Task: estimate the PBEsol on HSE06 geometries result for the sodium-copper pair (Na_Zn–Cu_Zn) in wurtzite zinc(II) oxide (spin-1/2 center with charge -1, near-Cs symmetry).
Answer: net spin on all the Cu atoms 0.58 electrons, net spin on all the Na atoms 0.00 electrons, net spin on all the O atoms 0.39 electrons and net spin on all the Zn atoms 0.03 electrons

Q: What does r²SCAN on HSE06 geometries give for the copper-hafnium pair (Cuᵢ–Hf_Si) in alpha-quartz silicon dioxide in P3₂21, No. 154 (charge state 0, total spin 1/2, approximate point group C1) (remark: this charge is never the stable one)?
A: The net spin on all the Cu atoms is 0.44 electrons, the net spin on all the Hf atoms is 0.18 electrons, the net spin on all the O atoms is 0.37 electrons and the net spin on all the Si atoms is 0.01 electrons.